DFT results

compound; case; theory; remark; φ (uncoated substrate) [eV]
pristine (100) facet of Cu; ordered monolayer of the carboxylic acid C7H6O2 (R-COOH → RCOO* + ½ H2, R = phenyl), 4.51 molecules per nm², 2 per cell; optB88-vdW on rev-vdW-DF2 geometries; "not checked against measurements; noisy by about 0.05 eV"; 4.83
bare Mo(110); ordered monolayer of the carboxylic acid C12H24O3 (R-COOH → RCOO* + ½ H2, R = 11-hydroxyundecyl), 4.77 molecules per nm², 1 per cell; rev-vdW-DF2; not checked against measurements; 4.83
pristine (110) facet of W; ordered monolayer of the alcohol C8H18O (R-OH → RO* + ½ H2, R = octyl), 4.72 molecules per nm², 1 per cell; optB88-vdW on rev-vdW-DF2 geometries; "not checked against measurements; noisy by about 0.05 eV"; 5.07
bare Co(0001); ordered monolayer of the carboxylic acid C13H26O2 (R-COOH → RCOO* + ½ H2, R = dodecyl), 5.44 molecules per nm², 2 per cell; optB88-vdW on rev-vdW-DF2 geometries; "not checked against measurements; noisy by about 0.05 eV"; 5.24
pristine (0001) facet of Ru; ordered monolayer of the thiol C7H8S (R-SH → RS* + ½ H2, R = benzyl), 3.17 molecules per nm², 1 per cell; optB88-vdW on rev-vdW-DF2 geometries; "not checked against measurements; noisy by about 0.05 eV"; 5.32
pristine (111) facet of Au; ordered monolayer of the thiol C11H24S (R-SH → RS* + ½ H2, R = undecyl), 4.58 molecules per nm², 1 per cell; BEEF-vdW on rev-vdW-DF2 geometries; "not checked against measurements; without the herringbone reconstruction"; 5.34